- Cu1 La1 Mn1 Se3 [P2_1/m]: r²SCAN ΔE_f -1.32 eV/atom
- Ba4 Cl10 Pu1 [I4/m]: r²SCAN+rVV10 shifted to the HSE06 gap calculated excess of the optical onset over the energy gap 0.05 eV, direct absorption onset at α = 10 μm⁻¹ 2.49 eV, direct-transition absorption coefficient α(589 nm) 4.4 per μm, ideal solar cell efficiency for a 0.5 μm thick absorber with direct absorption only 22.0 %
- Cr12 P7 [P-6]: r²SCAN Cr–P nearest-neighbor distance 2.31 Å
- (H5O2)(BF4) [P21/c]: r²SCAN+rVV10 bulk elastic modulus 20 GPa
- Pd5 Sb1 Sn1 [P4/mmm]: r²SCAN absorptive part of the interband relative permittivity at 0.5 eV 60, absorptive part of the interband relative permittivity at 0.75 eV 60, absorptive part of the interband relative permittivity at 1 eV 41, absorptive part of the interband relative permittivity at 1.25 eV 32, absorptive part of the interband relative permittivity at 1.5 eV 31, absorptive part of the interband relative permittivity at 2 eV 19
- Cu2 K2 S4 Ti1 [P4_2/mcm]: r²SCAN number of 3p electrons per sulfur atom in filled states 4.9, VBM-referenced center of mass of the occupied S 3p partial DOS -3.04 eV
- F6 Mn1 Mo1 [R-3]: r²SCAN+U mean net atomic charge of Mn from Bader analysis 1.70 e, mean net atomic charge of Mo from Bader analysis 2.66 e, mean net atomic charge of F from Bader analysis -0.73 e
- Ag1 Al1 Au2 Te4 [I-42m]: r²SCAN+rVV10 E_F-referenced center of mass of the occupied Te 5s partial DOS -11.57 eV, number of 5p electrons per tellurium atom in filled states 4.4, E_F-referenced center of mass of the occupied Te 5p partial DOS -3.00 eV
- Pt2ZrO6 [P-31m]: r²SCAN shifted to the HSE06 gap refractive index at 589 nm (E ⊥ c) 2.70, index of refraction for c-polarized light (589 nm) 2.51
- Pd2 Rh1 Y3 [Cmmm]: r²SCAN electronic DOS at the Fermi energy 0.50 per eV per atom
- YCrTiO5 [Pbam]: r²SCAN+U electric field gradient V_zz at Ti 5.40 ×10²¹ V/m², titanium electric field gradient (EFG) asymmetry parameter 0.37, magnitude of the Ti quadrupole coupling constant 32.2 MHz, highest ν_NQR(Ti) 6.81 MHz
- Be2 Cl8 Cs1 Sb1 [R-3]: r²SCAN+rVV10 ΔE_f -1.60 eV/atom
- Al1 Co1 Fe1 Ir1 [F-43m]: r²SCAN Co–Al nearest-neighbor distance 2.54 Å, Fe–Co nearest-neighbor distance 2.54 Å, Fe–Ir nearest-neighbor distance 2.54 Å
- Cu1 S7 Sm3 Sn1 [P6_3]: r²SCAN in-plane electron effective mass m*_ab 2.1 mₑ, electron mass parallel to the c-axis 0.45 mₑ
- BaIn3 [Cmcm]: r²SCAN N_5d(E_F) of Ba in states/(eV·Ba atom) 0.48, N_5s(E_F) of In in states/(eV·In atom) 0.066, N_5p(E_F) of In in states/(eV·In atom) 0.25
- YAuOSe [P4/nmm]: r²SCAN density ρ 8.63 g/cm³
- Al2SiO4F2 [Pnma]: r²SCAN electric field gradient V_zz at F 10.3 ×10²¹ V/m², fluorine electric field gradient (EFG) asymmetry parameter 0.13
- La4 N1 Sn2 [P2_1/m]: r²SCAN electronic DOS at the Fermi energy 0.21 per eV per atom
- C12H20AuF6N4Sb [P-1]: r²SCAN+rVV10 shifted to the HSE06 gap direct absorption onset at α = 1 μm⁻¹ 4.44 eV, calculated excess of the optical onset over the energy gap 0.10 eV, direct absorption onset at α = 10 μm⁻¹ 5.34 eV, direct-transition absorption coefficient α(589 nm) 0.00 per μm, ideal solar cell efficiency for a 0.5 μm thick absorber with direct absorption only 0.0 %
- Br2 I1 K7 O2 [I4/mmm]: r²SCAN+rVV10 magnitude of the I quadrupole coupling constant 15.1 MHz, highest ν_NQR(I) 4.54 MHz, electric field gradient V_zz at Br -1.90 ×10²¹ V/m², bromine electric field gradient (EFG) asymmetry parameter 0.00, magnitude of the Br quadrupole coupling constant 14.2 MHz, highest ν_NQR(Br) 7.09 MHz
- Fe2 Hf2 Ti3 [C2/m]: r²SCAN plasma energy ħω_p 2.40 eV, square root of the mean-square Fermi velocity 1.97 ×10⁵ m/s, product of electrical resistivity ρ and carrier mean free path λ 18.7 ×10⁻¹⁶ Ω m², minimum unscreened plasma frequency 1.68 eV, highest plasma frequency ω_p in any direction 3.34 eV, product of resistivity and electron mean free path along the most favourable axis 10.5 ×10⁻¹⁶ Ω m²
- Li3 Ni3 Sn2 [R3m]: r²SCAN number of 3d electrons per nickel atom in filled states 9.0, E_F-referenced center of mass of the occupied Ni 3d partial DOS -1.74 eV, number of 5s electrons per tin atom in filled states 1.5, E_F-referenced center of mass of the occupied Sn 5s partial DOS -8.17 eV, number of 5p electrons per tin atom in filled states 3.5, E_F-referenced center of mass of the occupied Sn 5p partial DOS -3.27 eV
- As1 Cs2 H1 [Cmcm]: r²SCAN+rVV10 electron mass parallel to the c-axis 0.29 mₑ, electron effective mass along a 0.29 mₑ, conduction-band effective mass along b 0.48 mₑ
- KCaTmBr6 [P-31c]: r²SCAN+rVV10 volume per atom 34.8 Å^3/atom